First-principles data

According to r²SCAN, SiBr in P-3m1 has a formation energy from the elements of -0.50 eV atom⁻¹.